Simulation summary

C_Ru in the first atomic plane of stepped Ru(10-15), relaxed C position: off-site; BEEF-vdW on rescaled rev-vdW-DF2 geometries (remark: the same calculation in rev-vdW-DF2 missed its lab check on pure metals); substitutional incorporation energy (C supplied by gaseous CH4 minus 2 H2, displaced Ru going to crystalline Ru) 2.12 eV; ΔE_seg (this site minus the equivalent site at 3.9 Å depth) -2.17 eV
gaseous La(NH2)3, name: triamidolanthanum; ωB97X-D3(BJ); zero-point vibrational energy 1.943 eV
AlOF in the amorphous phase, reaction AlBr* + F* + SiBr4(g) → AlBr2* + SiFBr3(g) at a top Al atom (originally bonded to 4 F and 2 O), reconstructed surface, 1.39 nm² cell; RPBE//r²SCAN+rVV10 (remark: not checked against measurements; a state may be metastable; one site of one small amorphous model); reaction energy of ligand uptake 0.24 eV
clean W(110), (cyclopentadienyl)tris(dimethylamido)hafnium adsorbed on a full inhibitor layer of octylphosphonic acid (bound by OctPO3H2 → PC8H18O3* + ½ H2; 5.4 per nm²), less one molecule per cell,, 10 Pa gas pressure, 1.48 nm² cell; transition-state theory on r²SCAN+rVV10 (remark: not checked against measurements; the reference layer relaxed to a lower form; with estimated vibrations); lg θeq for molecular adsorption at 250 °C, with no reactions considered -9.6
clean Mo(110), ordered monolayer of the amine C10H6F17N (R-NH2 → RNH2*, R = 1H,1H,2H,2H-perfluorodecyl), grafting density 2.86 molecules/nm², 1 per simulation cell; BEEF-vdW on rev-vdW-DF2 geometries (remark: not checked against measurements); reaction energy per molecule relative to the uncoated surface and gas-phase molecules (negative = favorable) -1.72 eV; bare-substrate work function 4.79 eV
4-atom Cu cluster on α-cristobalite SiO2(101) at 4.9 Cl nm⁻², most stable cluster geometry obtained, surface reaction not included; GGA-PBEsol (remark: the same calculation in r2SCAN+rVV10 missed its lab check; rests on an intact structure that is metastable against reacting with the surface; the flat form isn't level); energy per atom to break the cluster up completely into isolated adatoms on the surface 1.89 eV; energy per atom above the bulk-metal reference 2.02 eV; cohesive energy per atom of the adsorbed cluster, including its bonding to the surface, vs. free atoms (positive = bound) 2.05 eV; energy to split into supported clusters of 2 and 2 atoms 1.37 eV
atomic O on the Ni-terminated δ-Ni2Si(100) surface, axes b < a < c, the most weakly bound atom of an adsorbed layer of 5.7 O atoms/nm² (3 per cell), with the others left on the surface, most stable site; rev-vdW-DF2 (remark: metastable, as a structure with a displaced host atom lies lower); largest atomic displacement in the host lattice caused by all the cell's oxygen atoms together 0.50 angstrom; total host strain energy E_strain from all O atoms in the cell 0.68 eV
EtOH adsorbed on β-Si3N4(0001) with 6.0 OH and 6.0 NH per nm², coverage 0.67 × 10¹⁴ cm⁻², molecular state; HSE06-D3//r²SCAN+rVV10 (remark: not checked against measurements; the surface is metastable, as it has a lower form); adsorption energy, negative when adsorption is favourable -0.75 eV
self-trapped holes (a peroxide at charge +2) in amorphous In-Ga-Zn oxide (In:Ga:Zn = 1:4:1), on atoms within a few Å of an O site at the top of the valence band, originally bonded to Ga at 1.80 Å, In at 2.07 Å, Zn at 2.09 Å, Fermi level at the conduction band minimum, against the perfect film; r²SCAN (remark: a learned potential made the glass; not checked against measurements, and a related check on crystals missed; a single hole may be bound too weakly; one site in one model; includes a lasting rearrangement of the glass; the holes would rather be in the valence band); defect formation energy, q = +1 1.97 eV
initially clean monoclinic HfO2(-111) with 1.5 O per nm² each replaced by 2 Br, 1.31 nm^2 surface supercell; HSE06//r²SCAN+rVV10; vacuum level offset between the modified and unmodified surfaces (modified minus unmodified), referenced to the bulk-like region of the slab 0.71 eV
amorphous In-Ga-Zn oxide (In:Ga:Zn = 4:2:3), In atom (bonded to 5 O at 2.05 to 2.25 Å) (the higher in coupling of 2 such), defect-free, quenched sample 6; LAK on r²SCAN geometries (remark: such values missed their lab check, which had only other elements; a learned potential made the glass); C_Q (e²qQ/h) of ¹¹⁵In 204 MHz
In-Ga-Zn oxide (amorphous, 2:1:1 metal atomic ratio), O atom (neighbours Ga at 1.87 Å (which has 5 O), In at 2.21 Å (6 O), In at 2.24 Å (6 O), Zn at 2.26 Å (4 O)), no defects, quench #3, broadening = 1 eV, energy calibrated to expt. ZnO peak; r²SCAN with half a core hole (remark: such values missed their lab check; a learned potential made the glass); O K-edge XANES onset energy at σ = 0.25 Mb 531.74 eV; center of mass of the O K-edge XAS spectrum between 528 and 548 eV 538.70 eV; position of the 1st of 3 absorption peaks at the O K edge 534.2 eV; energy of the 2nd of 3 peaks in the O K-edge XANES 539.8 eV; energy of the 3rd of 3 peaks in the O K-edge XAS spectrum 547.0 eV
IrH(PF3)4 adsorbed on the Al/Ir-terminated IrAl(110) surface; detailed balance with unit sticking on r²SCAN+rVV10//rev-vdW-DF2 (remark: the same calculation in rev-vdW-DF2 missed its lab check on binding energies); log10 k_des (s⁻¹) at 200 °C 10.8; log10 k_des (s⁻¹) at 300 °C 11.9; log10 k_des (s⁻¹) at 400 °C 12.7
amorphous indium-gallium oxide (1:1 In:Ga), Ga atom (bonded to 5 O; 3.60 Å from the defect) at interstitial H (charge -1; as a hydroxyl; nearest metals Ga at 2.6 Å, In at 2.6 Å, In at 2.6 Å, In at 2.7 Å and In at 3.2 Å); HSE06 on r²SCAN geometries (remark: such values missed their lab check; a learned potential made the glass; it may ionize in a larger cell; metals trap two of the electrons, and in HSE06 such forms are almost never as stable as charge +1); C_Q(⁷¹Ga) -21.7 MHz
SiH2OC(CH3)(CHC(CH3)(O))* → acac* + SiH2* on Co(0001), acac: acetylacetonate; rev-vdW-DF2 (remark: the saddle has no imaginary mode on a rigid slab; the barrier may be far too high, as the path may not begin at the reactant's lowest pose); O-Si separation at the saddle point for the dissociating bond 2.41 angstrom; Bader charge on the adsorbate in the transition state (net) -0.88 e; ZPE correction to the forward barrier 0.00 eV
InGaZnO4 in a low-density amorphous state at 4.75 g/cm³, Ga atom (bonded to 4 O; 3.73 Å from the defect) at an O vacancy holding one H (charge -1; as H on metal; the missing O was bonded to 2 In, 1 Ga and 1 Zn; nearest metals Ga at 1.7 Å, Zn at 2.6 Å, In at 2.6 Å, In at 3.0 Å and Zn at 3.4 Å); HSE06 on r²SCAN geometries (remark: such values missed their lab check; a learned potential made the glass; it may ionize in a larger cell; metals trap two of the electrons, and in HSE06 such forms are almost never as stable as charge +1; includes a lasting rearrangement of the glass); C_Q(⁷¹Ga) -26.7 MHz
N2O on the hydroxylated (-111) facet of monoclinic-phase ZrO2 bearing 4.5 bridging OH nm⁻², coverage 0.75 × 10¹⁴ cm⁻², molecular state; r²SCAN+rVV10 (remark: not checked against measurements); adsorption energy, negative when adsorption is favourable -0.48 eV
atomic Cl overlayer on the Si-Ti co-terminated (0001) face of Ti5Si3, cell cross-section 1.44 nm^2; rev-vdW-DF2; work function for an areal density of 8.3 adsorbates per nm² 6.00 eV; mean atoms-in-molecules (Bader) net charge per adsorbate at 8.3 per square nanometre -0.57 e
amorphous In-Ga-Zn oxide (In:Ga:Zn = 1:3:2), O atom (bonded to 1 In and 3 Zn at 1.95 to 2.06 Å), defect-free, quenched sample 1; LAK on r²SCAN geometries (remark: such values missed their lab check; a learned potential made the glass); ¹⁷O quadrupolar coupling constant C_Q -2.84 MHz
otherwise H-covered Si(001)-2×1, reaction Br* + H* → HBr(g) (recombinative desorption) at the two atoms of one dimer (Si-Br and Si-H), 2.36 nm² cell; r²SCAN+rVV10; zero-point vibrational energy correction to the barrier height -0.09 eV; zero-point energy correction to the reaction energy to the separated products -0.09 eV
the gas-phase dissociative electron attachment e⁻ + HC3N → C2H + CN⁻, parent molecule: cyanoacetylene; ωB97M-V//ωB97X-D3(BJ) (remark: not checked against measurements); thermochemical threshold Eth(0 K) 2.71 eV
clean Cu(111), tricarbonyl(trimethylenemethane)ruthenium adsorbed on a full inhibitor layer of methanethiol (bound by MeSH → CH3S* + ½ H2; 6.1 per nm²), less one molecule per cell,, 10 Pa gas pressure, 1.48 nm² cell; transition-state theory on rev-vdW-DF2//r²SCAN+rVV10 (remark: not checked against measurements; with estimated vibrations); lg θeq for molecular adsorption at 250 °C, with no reactions considered -7.7
abstraction reaction MoO2I2 + SiH3 → MoO2I + SiH3I in the gas phase; CCSD(T)//ωB97X-D3(BJ) (remark: the same calculation in ωB97M-V missed its lab check on transition metals' reaction enthalpies); ΔHr(T = 298 K) -23.9 kJ mol⁻¹
reaction Mo((CH3)3CN)* → Mo* + (CH3)3CN* on Mo/N-terminated β-Mo2N(001); optB88-vdW//rev-vdW-DF2 (remark: the same calculation in rev-vdW-DF2 missed its lab check; the program warned about an electronic state; the barrier may be too low, as DFT didn't follow the whole path); reaction barrier measured from the adsorbed reactant 1.00 eV
gas-phase dissociative electron attachment e⁻ + ZrMeF → ZrF + CH3⁻; r²SCAN-D4//ωB97X-D3(BJ) (remark: not checked against measurements; a ground state's spin is unsure); thermochemical threshold Eth(0 K) 3.10 eV
Si-substituted anatase TiO2 (4 Si on Ti sites per 8 formula units), single SQS, zero stress, space group P2221, ideal anatase axes with a ≤ b; LDA (remark: the same calculation in r2SCAN+rVV10 missed its lab check); soft TO mode frequency for E ∥ a 385 cm⁻¹; soft-mode frequency (E ∥ b) 385 cm⁻¹; soft-mode wavenumber along c 269 cm⁻¹; soft-mode fraction of the ionic dielectric constant along a 0.13; Δε_soft/ε_ion along b 0.13; proportion of the ionic dielectric response along c arising from the soft phonon 0.12
rupture of the Si–Si bond in Si(SiH3)(OH)2-SiH3 (a cluster representing silicon) by hydrolysis in aqueous medium with H3PO4 as promoter, extra explicit waters: 3, etchant: 1 M, mechanism: associative, path: alternative to the lowest found; LC-ωPBE-D3(BJ)/SMD//B3LYP-D4 (remark: this method missed its lab check); ΔG‡(25 °C, largest rise from reactants or any earlier minimum) 107.1 kJ mol⁻¹
In-Ga-Zn oxide (amorphous, 2:1:2 metal atomic ratio), O atom (neighbours Ga at 1.91 Å (which has 5 O), Zn at 1.92 Å (4 O), In at 2.06 Å (5 O); 2.33 Å from the defect) at interstitial H (charge 0; as H on metal; nearest metals Zn at 1.7 Å, Zn at 1.8 Å, In at 2.9 Å, In at 3.3 Å and In at 3.5 Å); HSE06 on r²SCAN geometries (remark: a learned potential made the glass; the structure isn't a minimum in HSE06; this form is never the stable one in HSE06); A_iso(¹⁷O) -50.3 MHz; smallest-magnitude principal component of the oxygen-17 hyperfine interaction -27.1 MHz; intermediate-magnitude ¹⁷O A-tensor principal component -27.5 MHz; ¹⁷O hyperfine coupling Azz (largest-magnitude principal value) -96.2 MHz
gaseous AlOF2⁺, triplet, cation of: difluorooxoaluminium; ωB97X-D3(BJ); aluminum–oxygen distance 2.046 angstrom; central atom–ligand distance d(Al–F) 1.601 angstrom; F–Al–F valence angle 156 °; ∠F–Al–O 102 °
amorphous Al2O3 bearing 7.2 OH groups per square nanometer, intact adsorbed aniline, adsorbate coverage of 0.90 per nm²; r²SCAN on r²SCAN+rVV10 geometries (remark: one small patch, and a learned potential made the glass; the surface is metastable, as it has a lower form); adsorbate-induced VL shift vs. the surface before adsorption -0.62 eV
clean (100) surface of TiN, tricarbonyl(trimethylenemethane)ruthenium adsorbed on a full inhibitor layer of 3-hexyne (bound by hexyne → C6H9* + ½ H2; 2.8 per nm²), less one molecule per cell,, simulation cell cross-section 1.78 nm²; transition-state theory on r²SCAN+rVV10 (remark: not checked against measurements; its electronic state is in doubt; with estimated vibrations); Arrhenius desorption activation energy of the intact molecule at 250 °C 0.86 eV; log10 of the desorption prefactor of the molecularly adsorbed species in s⁻¹ at 250 °C 19.7; log10 of the first-order rate constant for molecular desorption in s⁻¹ at 150 °C 9.4; log10 of the first-order rate constant for molecular desorption in s⁻¹ at 250 °C 11.4; log10 of the first-order rate constant for molecular desorption in s⁻¹ at 350 °C 12.7
cubic BAs in F-43m, Ru_{B}; r²SCAN with HSE06 band edges (remark: unreliable, as a larger cell changes the relaxation energy greatly); average phonon energy ⟨ħω⟩ for hole trapping at a defect of charge 0 32 meV